Computed values

- molecule of N2 occupying an interstice in an amorphous oxide of In and Zn in the atomic ratio 1:5, at a site beside a void where it rests at charge 0 as an N2 molecule, with N bonded to Zn at 2.46 Å, and N bonded to Zn at 2.18 Å, Fermi level at the conduction band minimum, against N2 gas: r2SCAN meta-GGA (remark: a learned potential made the glass; not checked against measurements; without dispersion; one site in one model; includes a lasting rearrangement of the glass) formation energy (charge 0) 1.47 eV
- gaseous N,N-dimethylpropylamine (NMe2Pr), C atom (bonded to 2 H, N and C), isolated-molecule calculation: RPBE ΔSCF on r²SCAN+rVV10 geometries core-level C 1s binding energy (from the vacuum level, calibrated to one measured line) 290.99 eV, core-level C 1s binding-energy shift (relative to C bonded to 4 H in gaseous CH4) 0.15 eV
- zincblende AlN containing substitutional Be (2.08 at.%, cation basis) and O (2.08 at.%, anion basis), zero external stress, random alloy modelled by one Al47BeN47O SQS: r2SCAN meta-GGA (remark: not checked against measurements) energy relative to the wurtzite phase 48.1 meV per formula unit
- InNbS2 in P-6m2, r2SCAN structure: HSE06 hybrid DFT ballistic conductance per area (across the (0001) plane) 0.188 ×10¹⁵ S/m², ballistic conductance per area (across the (10-10) plane) 0.330 ×10¹⁵ S/m², ballistic conductance per area (across the (11-20) plane) 0.324 ×10¹⁵ S/m², ballistic conductance per area (across the (10-11) plane) 0.328 ×10¹⁵ S/m²
- dried amorphous SiO2, with strained, exposed Si and 1.4 free OH per nm², reaction SiH4 → SiH3* + H*, 1.45 nm² cell: ωB97M-V//r²SCAN+rVV10 (remark: not checked against measurements; one patch of a glass that a learned potential made; the slab has a lower form) reaction energy (from the separated reactants to the adsorbed products) -1.50 eV
- 4H-SiC in P63mc, Co_C, site 2a, first coordination shell 4 × Si, average site–Si distance 1.89 Å: DD-RSH-CAM (remark: less sure for a partly filled d or f shell; a charge may not be stable; this method missed its lab check) transition level above valence band (+1/0) 2.54 eV, transition level below conduction band (+1/0) 0.80 eV, transition level above valence band (0/-1) 2.66 eV, transition level below conduction band (0/-1) 0.67 eV
- Ca-doped polar orthorhombic HfO2 (Pca2₁) with Ca on 3.12% of cation sites and charge-compensating vacancies on 1.56% of O sites, (111)-oriented film, ε = -2% (biaxial), one Hf31CaO63 special quasirandom structure, monodomain, x1 along the long cell axis, x3 along P referenced to fluorite: DFT-LDA (remark: not checked against measurements) elastic constant C44 93 GPa, elastic constant C55 98 GPa, elastic constant C66 137 GPa
- bare Ta(110) substrate, ordered monolayer of the phosphonic acid C8H19O3P (R-PO(OH)2 → RPO3H* + ½ H2, R = octyl): r²SCAN+rVV10 on rev-vdW-DF2 geometries (remark: not checked against measurements; a small difference, which magnifies errors) reaction energy per added molecule (on going from 3.72 to 4.35 per nm², negative if favourable) -4.5 eV, reaction energy per added molecule (on going from 4.35 to 5.21 per nm², negative if favourable) -2.8 eV
- Cu in Fm-3m, type A step (close-packed edge, {100}-type riser) between (111) terraces, obtained from the unreconstructed stepped (335) surface with single-layer steps and 8.0 Å terraces: r²SCAN+rVV10 on rescaled PBEsol geometries (remark: this method missed its lab check) step formation energy per period 332 meV, step formation energy per length 131.4 meV/Å
- reaction Mo(CH2CHCH2)4(g) + (CH3)2NNH2(g) → Mo(s) + 11/3 CH3CHCH2(g) + CH3NCH2(g) + HCN(g): optB88-vdW//rev-vdW-DF2 (remark: this method missed its lab check, putting depositions too far uphill) electronic reaction energy -0.20 eV, reaction free energy with each gas at 1 bar (200 °C) -3.97 eV, reaction free energy with each gas at 1 bar (300 °C) -4.68 eV, reaction free energy with each gas at 1 bar (400 °C) -5.39 eV
- amorphous In-Ga-Zn oxide (In:Ga:Zn = 2:1:1), O atom (bonded to 2 Ga and 2 Zn; 3.39 Å from the defect) at interstitial H (charge -1; as a hydroxyl; nearest metals Ga at 2.4 Å, Ga at 2.7 Å, In at 2.7 Å, Ga at 2.8 Å and Ga at 3.1 Å): r2SCAN meta-GGA (remark: not checked against measurements; a learned potential made the glass; the structure isn't a minimum in HSE06; it may ionize in a larger cell; metals trap two of the electrons, and in HSE06 such forms are almost never as stable as charge +1; without the cell's charged background, about 0.2 eV higher per unit of positive charge; with the core hole its sign may differ) initial-state O 1s binding-energy shift (relative to its element's mean in the defect-free film) 0.34 eV, initial-state O 1s binding-energy shift (relative to the same atom without the defect) -0.07 eV
- gas-phase reaction Fe(nacnac)3 → Fe(nacnac)2 + nacnac, nacnac: N,N'-dimethyl-2,4-pentanediiminato: a collision-limit estimate on ωB97M-V//PBE0-D3(BJ) (remark: not checked against measurements; the functionals disagree widely; a ground state's spin is unsure) log10 of an upper bound on the high-pressure rate constant in s⁻¹ (200 °C) 8.0, log10 of an upper bound on the high-pressure rate constant in s⁻¹ (300 °C) 10.9, log10 of an upper bound on the high-pressure rate constant in s⁻¹ (400 °C) 12.9
- gaseous GaMe2(NH2), name: amidodimethylgallium: ωB97M-V without VV10//ωB97X-D3(BJ) (remark: not checked against measurements) mean static electronic polarizability 9.61 Å³
- gaseous WH, name: tungsten monohydride: ωB97M-V//ωB97X-D3(BJ) W 5d share of the orbital emptied by vertical ionization 93 %, W 6s share of the orbital emptied by vertical ionization 6 %, root-mean-square radius of the orbital emptied by vertical ionization 1.3 Å
- InGaZnO4 (amorphous, low density, 4.75 g/cm³), O atom (bonded to 2 In and 1 Zn; 2.96 Å from the defect) at an O vacancy (charge +2; the missing O was bonded to 2 In and 1 Ga; nearest metals Ga at 2.0 Å, In at 2.4 Å, Zn at 2.8 Å, Ga at 2.8 Å and In at 2.8 Å): HSE06 on r²SCAN geometries (remark: such values missed their lab check; a learned potential made the glass; includes a lasting rearrangement of the glass) quadrupole coupling C_Q of ¹⁷O 4.66 MHz
- gas-phase dissociative electron attachment e⁻ + AlEtCl → AlCl + C2H5⁻: ωB97M-V//ωB97X-D3(BJ) (remark: not checked against measurements) thermochemical threshold energy at 0 K 1.33 eV
- the gas-phase dissociation GeCl3(OPh) → GeCl2(OPh) + Cl: B2GP-PLYP-D3(BJ)//ωB97X-D3(BJ) (remark: not checked against measurements) bond dissociation energy at 0 K 3.84 eV
- gas-phase reaction Si(OCH3)3(CH2CH2CH3) + SiH(OSiH3)3 → SiH(OCH3)2(CH2CH2CH3) + Si(OCH3)(OSiH3)3, second reactant: a molecular model of a hydride; surface modeled: silica: ωB97X-D3(BJ) Si-O distance (reacting bond in the first reactant) 1.64 Å, Si-O Mayer bond order (reacting bond in the first reactant) 1.21, Hirshfeld charge on the Si in the first reactant 0.51 e, Si-H distance (reacting bond in the second reactant) 1.47 Å, Si-H Mayer bond order (reacting bond in the second reactant) 0.97, Hirshfeld charge on the Si at the reaction site in the second reactant 0.56 e
- reactant complex of the gas-phase reaction Si(CH3)3(NHSi(CH3)3) + Si(NH2)4 → Si(CH3)3(NH2) + Si(CH3)3(NHSi(NH2)3), singlet; second reactant: a molecular model of an amino group; surface modeled: silicon nitride: ωB97X-D3(BJ) Si-N distance (longer bond that the reaction forms) 3.86 Å, Si-N Mayer bond order (longer bond that the reaction forms) 0.00
- reaction WF4(g) + e⁻ → WF3⁺(g) + F(g) + 2e⁻: r²SCAN-D4//ωB97X-D3(BJ) (remark: not checked against measurements; a ground state's spin is unsure) thermochemical threshold energy at 0 K 13.83 eV
- non-crystalline In–Ga–Zn oxide with [In]:[Ga]:[Zn] = 1:4:1, O atom (bonded to 1 In and 3 Ga at 1.87 to 2.62 Å), pristine structure from quench run 2: r²SCAN with semicore states (remark: such values missed their lab check; a learned potential made the glass) quadrupole coupling C_Q of ¹⁷O 4.26 MHz
- bare Cu(111) vs. methylated a-SiO2 as a SiOCH model (2.8 nm⁻² Si-CH3, 1.4 nm⁻² OH), initial uptake of AlCl3 after the inhibitor (dimethylamino)trimethylsilane (100 Pa; a layer with a one-molecule gap in each cell wherever it stays, which leaves SiOCH with none), precursor supplied at 10 Pa: transition-state theory on r²SCAN+rVV10 (no better than guessing on published processes) (remark: this method missed its lab check on sticking probabilities; first steps on ideal surfaces, not a film's selectivity; one patch of a glass that a learned potential made; the slab may have a lower form; this approach missed its lab check on selectivity; uptake on Cu(111) may be too high) log10 of the uptake rate on Cu(111) over that on SiOCH (150 °C) 0.0
- single B-for-Pt substitution in the uppermost atomic plane of Pt(111), B moves off-site on relaxation: rev-vdW-DF2 height of B above the clean surface's top atoms -0.89 Å, displacement of B from the lattice site 1.84 Å, distance from B to the nearest Pt 2.03 Å, Bader charge of B 0.67 e, largest displacement of a host atom 0.24 Å
- H-terminated Si(001)-(2×1) apart from the reaction site, with one P atom in the nearest equivalent top-layer site not bonded to the reaction site, reaction SiH2Cl2(g) → SiH2Cl* + Cl* (dissociative adsorption) at the two atoms of one dimer (bare Si and bare Si), P left uncapped by H, simulation cell 2.36 nm² in area: r²SCAN+rVV10 (remark: this method missed its lab check on barriers) activation barrier (from the adsorbed state) 0.06 eV, transition-state energy (relative to the separated reactants) -0.34 eV, reverse barrier 2.06 eV, overall barrier (largest rise from any state to a later one) 0.06 eV